According to PBE, CaFe<sub>4</sub>Sb<sub>12</sub> (Im-3, cubic) has a maximum spin magnetic moment on a single atom of 0.610 μB.
According to revPBE, LiMnF3 (P213) (remark: not the ground state) has a maximum spin magnetic moment on a single atom of 4.654 μB.
According to LDA+U, CrTaO<sub>4</sub> (chromium(III) tantalate) (I4<sub>1</sub>md, tetragonal) ((001) plane strained biaxially by +3%) has a maximum spin magnetic moment on a single atom of 2.815 μB.
According to PBE+U, CaNiSi2O6 (C2/c) (+2% uniaxial strain along [001]) has a maximum spin magnetic moment on a single atom of 1.763 μB.
According to HSEsol, Pb2HfRuO6 (P4/mmm) (remark: doubtful) has a maximum spin magnetic moment on a single atom of 1.233 μB.
At the HSE03 level, pyrochlore Y<sub>2</sub>Mn<sub>2</sub>O<sub>7</sub> (moments aligned ferromagnetically) shows a maximum spin magnetic moment on a single atom of 3.022 μB.
At the r2SCAN level, Co<sub>2</sub>NbOsO<sub>7</sub> (Cc, monoclinic) shows a maximum spin magnetic moment on a single atom of 2.620 μB.
At the r2SCAN level, Li<sub>4</sub>Cr<sub>3</sub>Mn<sub>3</sub>O<sub>12</sub> (F222, orthorhombic) shows a maximum spin magnetic moment on a single atom of 3.420 μB.